Calculations on a free-standing 0.75 nm thick (100) film of RuAl (space group Pm-3m) (5 atomic layers, both faces Al-terminated, with 5.6 F atoms/nm² adsorbed in an ordered layer on the top face, 300 K, current along [010], by projection on atomic spheres) with r2SCAN yield a fraction of the ballistic conductance carried by the adsorbed F atoms of 1.2 %, a relative contribution of atomic layer 1 from the top (aluminum) to the ballistic conductance of 2.6 %, a relative contribution of atomic layer 2 from the top (ruthenium) to the ballistic conductance of 62.1 %, a relative contribution of atomic layer 3 from the top (aluminum) to the ballistic conductance of 1.6 %, a relative contribution of atomic layer 4 from the top (ruthenium) to the ballistic conductance of 30.9 % and a relative contribution of atomic layer 5 from the top (aluminum) to the ballistic conductance of 1.7 %.

With r2SCAN, we obtain for a freestanding 1.7 nm (100) film of Al2Cu (space group I4/mcm) (17 atomic layers, symmetric Al termination, as-cut d12 = 1.09 Å to the subsurface Al layer, T = 300 K, I ∥ [001], atomic-sphere projection) a relative contribution of atomic layer 7 from the top (aluminum) to the ballistic conductance of 4.4 %, a relative contribution of atomic layer 8 from the top (aluminum) to the ballistic conductance of 4.1 % and a relative contribution of atomic layer 9 from the top (copper) to the ballistic conductance of 10.8 %.

Calculations on a freestanding 0.49 nm (100) film of Ni2Si (space group Pnma) (12 atomic layers, symmetric Ni termination, as-cut d12 = 0.63 Å to the subsurface Ni layer, T = 300 K, I ∥ [010], atomic-sphere projection) with r2SCAN yield a relative contribution of atomic layer 1 from the top (nickel) to the ballistic conductance of 13.0 %, a relative contribution of atomic layer 2 from the top (nickel) to the ballistic conductance of 9.6 %, a relative contribution of atomic layer 3 from the top (silicon) to the ballistic conductance of 1.9 %, a relative contribution of atomic layer 4 from the top (silicon) to the ballistic conductance of 1.7 %, a relative contribution of atomic layer 5 from the top (nickel) to the ballistic conductance of 8.2 % and a relative contribution of atomic layer 6 from the top (nickel) to the ballistic conductance of 15.6 %.

With r2SCAN, we obtain for a freestanding 3.05 nm (10-10) film of Ru (space group P6_3/mmc) (film of 26 atomic layers, two Ru-terminated surfaces cut 0.78 Å above the underlying layer, conduction along [1-210] at 300 K, site-projected using atomic spheres) (remark: magnetic here, unlike the bulk, perhaps spuriously; functionals differ widely on its moments) a relative contribution of atomic layer 19 from the top to the ballistic conductance of 3.3 %, a relative contribution of atomic layer 20 from the top to the ballistic conductance of 3.4 %, a relative contribution of atomic layer 21 from the top to the ballistic conductance of 3.9 %, a relative contribution of atomic layer 22 from the top to the ballistic conductance of 3.6 %, a relative contribution of atomic layer 23 from the top to the ballistic conductance of 3.6 % and a relative contribution of atomic layer 24 from the top to the ballistic conductance of 4.3 %.

With r2SCAN, we obtain for a free-standing 0.67 nm thick (010) film of NiSi (space group Pnma) (4 atomic layers, with 3.5 F atoms/nm² adsorbed in an ordered layer on the top face, 300 K, current along [100], by projection on atomic spheres) a fraction of the ballistic conductance carried by the adsorbed F atoms of 0.6 %, a ballistic conductance projected onto layer 1 from the top (Ni + Si), normalized to the total of 24.0 %, a ballistic conductance projected onto layer 2 from the top (Ni + Si), normalized to the total of 21.8 %, a ballistic conductance projected onto layer 3 from the top (Ni + Si), normalized to the total of 23.2 % and a ballistic conductance projected onto layer 4 from the top (Ni + Si), normalized to the total of 30.4 %.

Calculations on a freestanding 3.07 nm (111) film of CoSi2 (space group Fm-3m) (30-atomic-layer slab, Si-terminated on both sides, unrelaxed spacing of 0.77 Å to the subsurface Co layer, ordered N adlayer (8.2 atoms/nm²) on the top surface, T = 300 K, transport along [10-1], projected onto atomic spheres) with r2SCAN (remark: the adsorbed layer is unstable against desorbing as molecules) yield a fraction of the ballistic conductance carried by the adsorbed N atoms of 2.2 %, a relative contribution of atomic layer 1 from the top (silicon) to the ballistic conductance of 1.2 %, a relative contribution of atomic layer 2 from the top (cobalt) to the ballistic conductance of 6.2 %, a relative contribution of atomic layer 3 from the top (silicon) to the ballistic conductance of 1.0 %, a relative contribution of atomic layer 4 from the top (silicon) to the ballistic conductance of 0.9 % and a relative contribution of atomic layer 5 from the top (cobalt) to the ballistic conductance of 7.1 %.

Calculations on a freestanding 2.99 nm (110) film of TiN (space group Fm-3m) (20 atomic layers thick, [1-10] transport at 300 K, states projected onto atom-centered spheres) with r2SCAN yield a ballistic conductance projected onto layer 7 from the top (Ti + N), normalized to the total of 5.2 %, a ballistic conductance projected onto layer 8 from the top (Ti + N), normalized to the total of 5.0 %, a ballistic conductance projected onto layer 9 from the top (Ti + N), normalized to the total of 4.8 % and a ballistic conductance projected onto layer 10 from the top (Ti + N), normalized to the total of 5.2 %.

Calculations on a freestanding 0.72 nm (110) film of ScAl3 (space group Pm-3m) (5-atomic-layer slab, Al termination on both surfaces, ordered Cl overlayer adsorbed on the upper one at a coverage of 4.2 atoms/nm², 300 K, current ∥ [001], atomic-sphere projection) with r2SCAN yield a fraction of the ballistic conductance carried by the adsorbed Cl atoms of 2.1 %, a relative contribution of atomic layer 1 from the top (aluminum) to the ballistic conductance of 8.8 %, a ballistic conductance projected onto layer 2 from the top (Al + Sc), normalized to the total of 37.0 %, a relative contribution of atomic layer 3 from the top (aluminum) to the ballistic conductance of 7.8 %, a ballistic conductance projected onto layer 4 from the top (Al + Sc), normalized to the total of 31.8 % and a relative contribution of atomic layer 5 from the top (aluminum) to the ballistic conductance of 12.5 %.

Calculations on a free-standing [111] nanowire (d = 1.27 nm) of Cu (space group Fm-3m) (69 atoms/cell, 300 K, I ∥ wire axis, site-projected within atomic spheres) with r2SCAN yield a ballistic conductance projected onto the under-coordinated atoms, normalised to the total of 58.0 %.

Calculations on a freestanding 5.07 nm (111) film of Al (space group Fm-3m) (22 atomic layers thick, [10-1] transport at 300 K, states projected onto atom-centered spheres) with r2SCAN yield a relative contribution of atomic layer 1 from the top to the ballistic conductance of 5.4 %, a relative contribution of atomic layer 2 from the top to the ballistic conductance of 4.8 %, a relative contribution of atomic layer 3 from the top to the ballistic conductance of 4.6 %, a relative contribution of atomic layer 4 from the top to the ballistic conductance of 4.4 %, a relative contribution of atomic layer 5 from the top to the ballistic conductance of 4.4 % and a relative contribution of atomic layer 6 from the top to the ballistic conductance of 4.4 %.

Calculations on a freestanding 0.46 nm (111) film of AlMo3 (space group Pm-3n) (7 atomic layers thick, Al-terminated top and bottom, current in the [10-1] direction at 300 K, site-projected within atomic spheres) with r2SCAN yield a relative contribution of atomic layer 7 from the top (aluminum) to the ballistic conductance of 2.3 %.

With r2SCAN, we obtain for a free-standing 0.66 nm thick (100) film of CoSi (space group P213) (12 atomic layers, both faces Co/Si-terminated and cut 0.87 Å above the next Co/Si layer, with 5.2 F atoms/nm² adsorbed in an ordered layer on the top face, 300 K, current along the more conductive in-plane <100> axis, by projection on atomic spheres) (remark: magnetic here, unlike the bulk, perhaps spuriously; functionals differ widely on its moments) a relative contribution of atomic layer 12 from the top (cobalt) to the ballistic conductance of 14.5 %.